First-principles data

Task: estimate the DFT (r2SCAN) result for tetragonal ZnIn6Pb4 in No. 139.
Answer: shear elastic modulus 10 GPa and elastic modulus 29 GPa

Q: What does r2SCAN+rVV10 give for orthorhombic K2AgAu in No. 63?
A: The shear elastic modulus is 12 GPa and the elastic modulus is 30 GPa.

Q: What does DFT (r2SCAN) give for triclinic Cu7AgP16 in No. 1?
A: The shear elastic modulus is 52 GPa and the elastic modulus is 131 GPa.

Task: estimate the DFT-PBEsol result for π-phase tin selenide.
Answer: shear elastic modulus 16 GPa and elastic modulus 41 GPa
In experiments on SnSe (Pnma), the shear modulus is 9.7 GPa (ultrasonic pulse echo). In experiments on SnSe (α, Pnma), the Young's modulus is 39 GPa.

Task: estimate the DFT (r2SCAN) result for K2LiAgTeSe in P4/nmm.
Answer: shear elastic modulus 14 GPa and elastic modulus 35 GPa

Task: estimate the DFT (r2SCAN) result for rhombohedral Ta3Ru2 in No. 166.
Answer: shear elastic modulus 100 GPa and elastic modulus 265 GPa

Q: What does DFT (r2SCAN) give for rhombohedral ZrNb6 in No. 148?
A: The shear elastic modulus is 13 GPa and the elastic modulus is 39 GPa.

Q: What does DFT (r2SCAN) give for orthorhombic MgAlRhO4 in No. 74?
A: The shear elastic modulus is 96 GPa and the elastic modulus is 249 GPa.